Computed values

TaAg3Te4 in P-43m, cubic, temperature: 300 / r2SCAN+rVV10 / largest eigenvalue of κ_lat (r2SCAN, phonon BTE, T = 300 K) 2.18 W m⁻¹ K⁻¹ / isotopically pure average lattice thermal conductivity at 300 K (r2SCAN, BTE) 2.19 W m⁻¹ K⁻¹ / 4ph scattering rate Γ_4ph normalised by the total rate for heat-carrying modes at 300 K (BTE with r2SCAN force constants) 34.4 % / κ-weighted median phonon MFP (r2SCAN, BTE, 300 K) 88.6 nm / lattice contribution to the thermal conductivity along a at 300 K (Boltzmann transport, r2SCAN functional) 2.18 W m⁻¹ K⁻¹ / lattice thermal conductivity along the b axis at 300 K (BTE, r2SCAN) 2.18 W m⁻¹ K⁻¹
Nb2Al2O7 in C2/m, monoclinic / HSE06 / theoretical bandgap 0.61 eV
InNb4O6 in P4/mmm, (001) surface / r²SCAN / vacuum work function 3.74 eV
InBa3P3 in Pnma, orthorhombic / r²SCAN / modulus of rigidity 21 GPa / Young's modulus of elasticity 52 GPa
rhombohedral AlLaO3 in R-3c, rhombohedral, temperature: 300 / HSE06 / BTE-calculated κ_latt in the direction of easiest heat flow at 300 K (DFT-HSE06) 10.42 W m⁻¹ K⁻¹ / average isotopically pure lattice thermal conductivity at 300 K (BTE, HSE06) 8.90 W m⁻¹ K⁻¹ / fraction of the scattering of heat-carrying phonons arising from four-phonon (4ph) processes in an HSE06 Boltzmann transport calculation at 300 K 11.0 % / Λ50 at 300 K (phonon BTE, HSE06) 3.9 nm / lattice contribution to the a-axis thermal conductivity at 300 K (HSE06 + BTE) 8.13 W m⁻¹ K⁻¹ / b-axis lattice thermal conductivity at 300 K (HSE06, phonon BTE) 8.13 W m⁻¹ K⁻¹; vs experiment: thermal conductivity 0.32 W/(cm K) (single crystal, substrate at superconducting YBCO bolometer operating temperature)
orthorhombic VLaO3 / r2SCAN+U / E_f -3.27 eV/atom
WTa2Sb in P4_2/mmc, tetragonal / r2SCAN+rVV10 / magnetic moment per atom 0.00 μB per atom
V2Ti2AgTlO10 in Pna2_1, orthorhombic / r2SCAN+U / atomic volume 14.9 Å3/atom
rocksalt ZnO / r²SCAN / lattice contribution to the thermal conductivity along a at 300 K (Boltzmann transport, r2SCAN functional) 10.15 W m⁻¹ K⁻¹ / lattice thermal conductivity along the b axis at 300 K (BTE, r2SCAN) 10.15 W m⁻¹ K⁻¹ / lattice thermal conductivity along the c axis at 300 K (BTE, r2SCAN) 10.15 W m⁻¹ K⁻¹ / κ-weighted median phonon MFP (r2SCAN, BTE, 300 K) 28.7 nm / isotopically pure average lattice thermal conductivity at 300 K (r2SCAN, BTE) 10.30 W m⁻¹ K⁻¹ / 4ph scattering rate Γ_4ph normalised by the total rate for heat-carrying modes at 300 K (BTE with r2SCAN force constants) 19.5 %; vs experiment: ZnO (P63mc): thermal conductivity 54 W/(m K) (single crystal, along c, 300 K); ZnO (wurtzite, P63mc): thermal conductivity 60 W/(m K) (in the basal plane)
Al5GaY2 in I4/mmm, tetragonal / r²SCAN / magnetic moment per atom 0.00 μB per atom
Be2Nb2MgGe2 in Immm, orthorhombic / PBEsol / modulus of rigidity 70 GPa / Young's modulus of elasticity 178 GPa
Na3GaVO4 in P3m1 / r2SCAN, from the optical spectrum / Drude plasma frequency 2.51 eV